| compound | symmetry | system | method | remark | result |
|---|---|---|---|---|---|
| tetragonal cesium perrhenate | I4<sub>1</sub>/amd | under an applied pressure of 8 GPa | GGA-PBEsol | doubtful | mean distance to the nearest neighbour 1.901 Å |
| MgCd<sub>2</sub>Te<sub>3</sub> | P3m1 | - | WC | - | volume 33.7 Å³ per atom |
| Ta<sub>5</sub>Nb<sub>4</sub> | Fmmm | - | HSE | - | density of states within about 0.2 eV of the Fermi level 1.033 states/eV per atom |
| Mo<sub>2</sub>Si | I4/mcm | - | DFT-LDA | - | computed band gap 0.00 eV |
| Ru2CuAl | P4/mmm | - | PBEsol+SOC | - | density of states within about 0.2 eV of the Fermi level 0.850 states/eV per atom |
| Ti<sub>3</sub>VCrN<sub>5</sub> | R3m | - | GGA-PBEsol | - | computed band gap 0.00 eV |
| Ge2SSe3 | Cm | - | DFT-LDA | - | computed smallest direct gap 1.097 eV |
| Ga3Al3P4N2 | P3m1 | - | HSE | - | energy of formation -0.49 eV per atom |
| Ni<sub>3</sub>Cd | I4/mmm | - | DFT-LDA | - | net moment 0.20 μB per atom |
| Pb<sub>5</sub>ZnSe<sub>6</sub> | C2/m | ε_[001] = +3%, uniaxial | GGA-PBEsol | doubtful: the gap is so narrow that the bands may be inverted | mean electron mass 0.15 electron masses |
| Sr<sub>2</sub>In<sub>6</sub>Si | P-3m1 | - | MACE-MPA-0 (machine-learned potential) | - | elastic constant C44 11.82 GPa; Poisson's ratio (Hill average) 0.371; longitudinal speed of sound in a polycrystal 2.854 km/s; transverse speed of sound in a polycrystal 1.292 km/s; elastic Debye temperature 143.4 K |
| CdZn7S7Se | P3m1 | - | PBEsol+D3(BJ) | - | energy of formation -0.80 eV per atom |
| Ag<sub>12</sub>CuAu | Cmmm | ε_[100] = -1%, uniaxial | SevenNet-l3i5 (machine-learned potential) | - | volume 17.6 Å³ per atom |
| CoNi<sub>2</sub>In<sub>4</sub> | R-3m | - | MACE-MPA-0 (machine-learned potential) | - | bulk modulus 72 GPa |
| PuIr<sub>3</sub>B<sub>2</sub> | P6/mmm | - | GGA-PBEsol | - | net moment 0.86 μB per atom |
| Pb<sub>3</sub>F<sub>4</sub>Br<sub>2</sub> | P-3m1 | - | HSE | - | energy of formation -1.95 eV per atom |